Calculated properties

* zinc-blende gallium arsenide [F-43m], arsenic-on-gallium antisite defect paired with a hydrogen interstitial defect, charge -1, C3v symmetry: r2SCAN defect bond length d_H-As from a single-k-point calculation in the 64-site supercell 1.570 Å, net integrated spin magnetization 0 μB